DFT results

Crystal & Space group & Case & Functional & Result \\
\hline
HfMn8Ti2Zn & P3m1, #156 & - & DFT (r2SCAN) & cell parameter a 4.720 Å; unit cell dimension c 7.787 Å \\
ThNF & R-3m & Zr substituting for Th, 1 in 8 & hybrid DFT (HSE06) & cell parameter a 3.962 Å; unit cell dimension c 20.37 Å; average distance from the dopant site to its 8 nearest neighbors 2.564 Å; relative variation of the volume per atom -1.431 % \\
O4SrW & C2/c, #15 & Ta-on-Sr substitution (TaSr), 1/4 substitution & DFT (PBEsol) & cell parameter a 7.245 Å; length of lattice vector b 10.92 Å; unit cell dimension c 5.110 Å; average distance from the dopant site to its 8 nearest neighbors 2.108 Å; relative variation of the volume per atom -13.96 % \\
AlAu2MgZn & P3m1, #156 & - & DFT (r2SCAN) & cell parameter a 4.454 Å; unit cell dimension c 5.223 Å \\
CuInSTe & Cc & Sb substituting for Te, 1 in 8 & DFT (r2SCAN) & cell parameter a 8.309 Å; length of lattice vector b 8.292 Å; unit cell dimension c 7.221 Å; average distance from the dopant site to its 4 nearest neighbors 2.657 Å; relative variation of the volume per atom -0.089 % \\
ordered GaSe0.25S0.75 & P-6m2, #187 & Al-on-Ga substitution (AlGa) (site 3 of 4), 1/32 substitution & r2SCAN+D3(BJ) & cell parameter a 3.624 Å; unit cell dimension c 31.38 Å; average distance from the dopant site to its 4 nearest neighbors 2.343 Å; relative variation of the volume per atom 0.041 % \\
Al12W & Im-3, #204 & Be-on-Al substitution (BeAl), x_Be = 2.08% & DFT (r2SCAN) & cell parameter a 7.522 Å; average distance from the dopant site to its 11 nearest neighbors 2.744 Å; relative variation of the volume per atom -0.642 % \\
FO4PW & C2/c, #15 & - & DFT (r2SCAN) & cell parameter a 7.009 Å; length of lattice vector b 7.933 Å; unit cell dimension c 7.450 Å \\
Al3Pt5 & Pbam, #55 & Tl-on-Al substitution (TlAl) (next to 2 Al and 10 Pt), 1/12 substitution & DFT (r2SCAN) & cell parameter a 5.449 Å; length of lattice vector b 10.90 Å; unit cell dimension c 3.996 Å; average distance from the dopant site to its 12 nearest neighbors 2.876 Å; relative variation of the volume per atom 2.077 % \\
As3Cs2 & Fmmm, #69 & - & hybrid DFT (HSE06) & cell parameter a 9.799 Å; length of lattice vector b 10.55 Å; unit cell dimension c 15.92 Å \\
ordered CdSiP0.5As1.5 & C2, #5 & Hg-on-Cd substitution (HgCd), 1/8 substitution & DFT (r2SCAN) & cell parameter a 12.24 Å; length of lattice vector b 5.882 Å; unit cell dimension c 5.843 Å; average distance from the dopant site to its 4 nearest neighbors 2.634 Å; relative variation of the volume per atom 0.026 % \\
Mg2Pb3S3Se2 & Cm, #8 & - & DFT (r2SCAN) & cell parameter a 7.022 Å; length of lattice vector b 4.054 Å; unit cell dimension c 17.11 Å \\
F6K2NaRh & Fm-3m, #225 & Ir-on-Rh substitution (IrRh), 1/4 substitution & DFT (r2SCAN) & cell parameter a 8.344 Å; average distance from the dopant site to its 6 nearest neighbors 2.005 Å; relative variation of the volume per atom 0.454 % \\
grossite Al4CaO7 & - & Fe-on-Al substitution (FeAl) (site 2 of 2), 1/16 substitution & hybrid DFT (HSE06) & cell parameter a 12.89 Å; length of lattice vector b 8.906 Å; unit cell dimension c 5.464 Å; average distance from the dopant site to its 4 nearest neighbors 1.864 Å; relative variation of the volume per atom 0.803 % \\
O1-NiO2 & P-3m1, #164 & - & r2SCAN+D3(BJ) & cell parameter a 2.780 Å; unit cell dimension c 4.354 Å \\
tetragonal C2Y & - & Gd-on-Y substitution (GdY), 1/8 substitution & DFT (PBEsol) & cell parameter a 3.628 Å; unit cell dimension c 6.162 Å; average distance from the dopant site to its 10 nearest neighbors 2.616 Å; relative variation of the volume per atom 0.457 % \\
In4Ga4Se5Te3 & Pm & As substituting for Te (site 3 of 3), 1 in 6 & r2SCAN+D3(BJ) & cell parameter a 6.964 Å; length of lattice vector b 4.018 Å; unit cell dimension c 16.39 Å; average distance from the dopant site to its 3 nearest neighbors 2.530 Å; relative variation of the volume per atom -2.541 % \\
Ca2Ru3CoGe4 & P-4m2 & Os substituting for Ru (site 1 of 3), 1 in 9 & DFT (r2SCAN) & cell parameter a 4.162 Å; unit cell dimension c 10.15 Å; average distance from the dopant site to its 4 nearest neighbors 2.400 Å; relative variation of the volume per atom 0.094 % \\
SrZnSn & P63/mmc & - & DFT (r2SCAN) & cell parameter a 4.605 Å; unit cell dimension c 9.218 Å \\
Mg6SrZn4 & P-6m2, #187 & Pb-on-Mg substitution (PbMg) (12-fold site), 1/18 substitution & DFT (r2SCAN) & cell parameter a 7.770 Å; unit cell dimension c 4.508 Å; average distance from the dopant site to its 12 nearest neighbors 3.176 Å; relative variation of the volume per atom 0.907 % \\
ordered Hf0.6Zr0.4S0.2Se1.8 & P3m1, #156 & - & r2SCAN+D3(BJ) & cell parameter a 3.753 Å; unit cell dimension c 30.80 Å \\
Cl4Cs2Mn & C2/m, #12 & - & DFT (PBEsol) & cell parameter a 7.139 Å; length of lattice vector b 7.139 Å; unit cell dimension c 9.062 Å \\
HfZr2S6 & R-3 & Nb substituting for Hf, 1 in 4 & r2SCAN+D3(BJ) & cell parameter a 6.288 Å; unit cell dimension c 17.55 Å; average distance from the dopant site to its 6 nearest neighbors 2.483 Å; relative variation of the volume per atom -1.572 % \\
BaCuP3Si2 & P21/m, #11 & - & DFT (r2SCAN) & cell parameter a 4.556 Å; length of lattice vector b 10.20 Å; unit cell dimension c 6.965 Å \\